| crystal | space group | theory | remark | result |
|---|---|---|---|---|
| cubic VC | - | optB88-vdW//rev-vdW-DF2 | not checked against measurements | heat of formation at 298 K from harmonic phonons -0.527 eV atom⁻¹ |
| rutile VO2 | No. 136 | r²SCAN+rVV10//rev-vdW-DF2 | not checked against measurements; has imaginary modes; open d shells are described poorly without a U | harmonic-phonon reaction enthalpy for formation from solid V and O2 gas (298 K, 1 bar) -2.682 eV atom⁻¹ |
| C54 TiSi2 | - | rev-vdW-DF2 | - | heat of formation at 298 K from harmonic phonons -0.539 eV atom⁻¹ |
| MoSi2-type Ti2Zn | No. 139 | r²SCAN+rVV10//rev-vdW-DF2 | not checked against measurements | heat of formation at 298 K from harmonic phonons -0.195 eV atom⁻¹ |
| Nb3P | No. 86 | rev-vdW-DF2 | not checked against measurements | ΔH_f(298 K) from Nb(s) and P(s, black), harmonic approximation -0.660 eV atom⁻¹ |
| W2N | R-3m | rev-vdW-DF2 | not checked against measurements | harmonic-phonon reaction enthalpy for formation from solid W and N2 gas (298 K, 1 bar) -0.270 eV atom⁻¹ |
| Nb4C3 | No. 221 | rev-vdW-DF2 | not checked against measurements; has imaginary modes | heat of formation at 298 K from harmonic phonons -0.510 eV atom⁻¹ |
| β-TiCl3 | - | RPBE//rev-vdW-DF2 | not checked against measurements; has imaginary modes; open d shells are described poorly without a U | harmonic-phonon reaction enthalpy for formation from solid Ti and Cl2 gas (298 K, 1 bar) -1.529 eV atom⁻¹ |
| TaCl5 | No. 12 | rev-vdW-DF2 | not checked against measurements; has imaginary modes | harmonic-phonon reaction enthalpy for formation from solid Ta and Cl2 gas (298 K, 1 bar) -1.500 eV atom⁻¹ |
| D023 ZrAl3 | No. 139 | r²SCAN+rVV10//rev-vdW-DF2 | - | heat of formation at 298 K from harmonic phonons -0.532 eV atom⁻¹ |
| ZrCl4 | No. 13 | RPBE//rev-vdW-DF2 | not checked against measurements; has imaginary modes | harmonic-phonon reaction enthalpy for formation from solid Zr and Cl2 gas (298 K, 1 bar) -1.746 eV atom⁻¹ |
| Hf2Al | No. 140 | RPBE//rev-vdW-DF2 | - | heat of formation at 298 K from harmonic phonons -0.269 eV atom⁻¹ |